a free-standing (-101) film of 8 cation layers cut from monoclinic (P21/c) Hf0.5Zr0.5O2, Hf and Zr in alternate planes, with 3 H2O taken up on each face per 35 Å² cell by r2SCAN+rVV10 (remark: not checked against measurements) → change from the bulk in the spacing between cation layers 1 and 2 (counted from the surface, mean of both faces) 3.5 %, change from the bulk in the spacing between cation layers 2 and 3 (counted from the surface, mean of both faces) 0.9 %, change from the bulk in the spacing between cation layers 3 and 4 (counted from the surface, mean of both faces) 0.2 %, change from the bulk in the spacing between cation layers 4 and 5 (counted from the surface, mean of both faces) 0.8 %
unsupported (011) nanosheet comprising 8 cationic layers of orthorhombic Pca21-HfO2, polar axis ∥ c, biaxial strain ε = +1.5%, uncapped by r2SCAN+rVV10 (remark: this method missed its lab check; it may have no barrier to the lower form; only metastable) → change from the bulk in the spacing between cation layers 1 and 2 (counted from the polarization's positive face) -26.5 %, change from the bulk in the spacing between cation layers 2 and 3 (counted from the polarization's positive face) 16.7 %, change from the bulk in the spacing between cation layers 3 and 4 (counted from the polarization's positive face) -6.3 %, change from the bulk in the spacing between cation layers 4 and 5 (counted from the polarization's positive face) 15.9 %, change from the bulk in the spacing between cation layers 5 and 6 (counted from the polarization's positive face) -17.4 %, change from the bulk in the spacing between cation layers 6 and 7 (counted from the polarization's positive face) 17.4 %
free-standing ZrO2 slab (parent phase: tetragonal P42/nmc, orientation: (100), cation layers: 7), indices based on a 3.6 × 3.6 × 5.2 Å unit cell, bare surfaces by r2SCAN+rVV10 (remark: this method missed its lab check) → change from the bulk in the spacing between cation layers 1 and 2 (counted from the surface, mean of both faces) -29.4 %, change from the bulk in the spacing between cation layers 2 and 3 (counted from the surface, mean of both faces) 23.0 %, change from the bulk in the spacing between cation layers 3 and 4 (counted from the surface, mean of both faces) -5.4 %